* bare (0001) face of Ru, one impact of a neutral 50 eV Ar atom, incident along the normal, on a line that passes 0.77 Å from Ru at the top and 1.30 Å from Ru 2.0 Å below the top, slab at 0 K: r²SCAN molecular dynamics (remark: one trajectory, not a mean) final kinetic energy of the scattered Ar atom 16.86 eV, scattered Ar energy normalized to its incident energy 33.7 %, final polar angle of the scattered Ar atom relative to the surface normal 33 °, deflection angle of the reflected Ar from its incoming direction 147 °
* β-phase Si3N4(0001) with Si–H at 6.0 per nm² and NH at 6.0 per nm², one impact of a neutral 25 eV Ar atom, incident along the normal, on a line that passes 0.10 Å from H 0.6 Å above the top and 0.53 Å from N 0.2 Å below the top, slab at 0 K: r²SCAN molecular dynamics (remark: not checked against measurements; one trajectory, not a mean) final kinetic energy of the scattered Ar atom 4.36 eV, scattered Ar energy normalized to its incident energy 17.5 %, final polar angle of the scattered Ar atom relative to the surface normal 21 °, deflection angle of the reflected Ar from its incoming direction 159 °
* fluorinated monoclinic HfO2 ((-111) face) with 18.3 F per nm², after substitution of 2 F for O at 4.6 per nm², one impact of a neutral 50 eV Ar atom, incident along the normal, aimed at a point 0.1 Å from the highest Hf atom, on a line that passes 1.35 Å from F 1.2 Å above the top and 1.67 Å from F 1.0 Å above the top, slab at 0 K: r²SCAN molecular dynamics (remark: not checked against measurements; one trajectory, not a mean) final kinetic energy of the scattered Ar atom 17.53 eV, scattered Ar energy normalized to its incident energy 35.1 %, final polar angle of the scattered Ar atom relative to the surface normal 22 °, deflection angle of the reflected Ar from its incoming direction 158 °
* monolayer of WS2, one impact of a neutral 25 eV Ar atom, incident along the normal, on a line that passes 1.08 Å from S at the top and 1.12 Å from W 1.6 Å below the top, slab at 0 K: r²SCAN molecular dynamics (remark: not checked against measurements; one trajectory, not a mean) final kinetic energy of the scattered Ar atom 5.21 eV, scattered Ar energy normalized to its incident energy 20.8 %, final polar angle of the scattered Ar atom relative to the surface normal 5 °, deflection angle of the reflected Ar from its incoming direction 175 °
* AlN(0001) with a 75:25 NH2/NH3 termination of the top Al atoms, one impact of a neutral 25 eV Ar atom, incident along the normal, aimed at a point 0.1 Å from the highest Al atom, on a line that passes 0.75 Å from H 0.6 Å above the top and 0.90 Å from H 0.5 Å above the top, slab at 0 K: r²SCAN molecular dynamics (remark: not checked against measurements; the total energy wasn't well conserved; one trajectory, not a mean) final kinetic energy of the scattered Ar atom 3.02 eV, scattered Ar energy normalized to its incident energy 12.1 %
* α-quartz SiO2(0001) with 9.7 geminal silanols per nm², after 9.7 exchanges per nm² of OH for F, one impact of a neutral 50 eV Ar atom, incident along the normal, on a line that passes 1.19 Å from F 1.3 Å above the top and 1.39 Å from Si at the top, slab at 0 K: r²SCAN molecular dynamics (remark: not checked against measurements; one trajectory, not a mean) final kinetic energy of the scattered Ar atom 2.34 eV, scattered Ar energy normalized to its incident energy 4.7 %, final polar angle of the scattered Ar atom relative to the surface normal 11 °, deflection angle of the reflected Ar from its incoming direction 169 °
* bare amorphous Al2O3, one impact of a neutral 50 eV Ar atom, incident along the normal, aimed at a point 0.1 Å from the highest Al atom, on a line that passes 0.10 Å from Al 0.5 Å below the top and 1.69 Å from O at the top, slab at 0 K: r²SCAN molecular dynamics (remark: not checked against measurements; one trajectory, not a mean; a learned potential made the glass) final kinetic energy of the scattered Ar atom 1.40 eV, scattered Ar energy normalized to its incident energy 2.8 %, final polar angle of the scattered Ar atom relative to the surface normal 56 °, deflection angle of the reflected Ar from its incoming direction 124 °